Computed values

| crystal | system | theory | remark | result |
|---|---|---|---|---|
| SiO2(101) surface (α-cristobalite) bearing 4.9 OH/nm² as single silanols | reaction O-H* + AlMe3 → O-AlMe2* + CH4 (first ligand exchange), 1.63 nm² supercell | transition-state theory on rev-vdW-DF2//r²SCAN+rVV10 | r2SCAN+rVV10 missed its lab check on barriers | log10 r (r in s⁻¹ per free site), from the gas phase at 1 Torr and 200 °C 4.6; log10 r (r in s⁻¹ per free site), from the gas phase at 1 Torr and 300 °C 3.8; log10 r (r in s⁻¹ per free site), from the gas phase at 1 Torr and 400 °C 3.2; log10 of the surface reaction rate constant in s⁻¹, starting from the adsorbed state, at 100 °C 8.0; log10 of the surface reaction rate constant in s⁻¹, starting from the adsorbed state, at 200 °C 9.1; log10 of the surface reaction rate constant in s⁻¹, starting from the adsorbed state, at 300 °C 9.8 |
| fluorine-passivated Si(100)-2×1 surface with one fluorine atom on each dimer atom | etch step (*Si)2SnF2 + HF(g) → (*Si)SnF3 + *SiH (HF breaking the Sn-Si back bond; once the site has reacted with 1 F2; Sn in place of the reacting Si atom), cell area 1.18 nm² | transition-state theory on r²SCAN+rVV10 | this method missed its lab check on barriers | log₁₀ of the barrier-crossing rate (s⁻¹ per free site) from the gas phase at 25 °C and 1 Torr -13.6; log₁₀ of the barrier-crossing rate (s⁻¹ per free site) from the gas phase at 250 °C and 1 Torr -6.5; log₁₀ of the barrier-crossing rate (s⁻¹ per free site) from the gas phase at 600 °C and 1 Torr -2.6; log10 k (k in s⁻¹, reaction from the adsorbed state, 25 °C) -11.2; log10 k (k in s⁻¹, reaction from the adsorbed state, 250 °C) -1.1; log10 k (k in s⁻¹, reaction from the adsorbed state, 600 °C) 4.3 |